{"compound": "(110)-oriented Ag1 Ga2 Pd8 surface", "space_group": "C2/m", "system": "d_slab = 7.6 Å", "method": "DFT-HSE06", "remark": "doubtful: it includes the strain energy of another functional's geometry", "surface energy σ [J/m^2]": 1.4}
{"compound": "(100)-oriented Ag3 Cu1 In1 surface", "space_group": "Pnma", "system": "d_slab = 13.9 Å", "method": "r2SCAN+D3(BJ)-ATM", "remark": "doubtful: it includes the strain energy of another functional's geometry", "surface energy σ [J/m^2]": 1.3}
{"compound": "spinel GeCu₂O₄", "space_group": "I4₁/amd", "system": "Si_{Ge}, site fraction 1/4", "method": "DFT-HSE06", "computed widest DOS gap near the Fermi level E_F [eV]": 3.207, "computed energy gap between occupied and unoccupied states [eV]": 3.207, "total spin moment per cell [μ_B]": 0.000, "maximum site-projected spin moment [μ_B]": 0.762}
{"compound": "(100)-oriented B2 N1 P1 surface", "space_group": "Pmn2₁", "system": "d_slab = 7.2 Å", "method": "MS0", "VBM depth below vacuum [eV]": 6.0}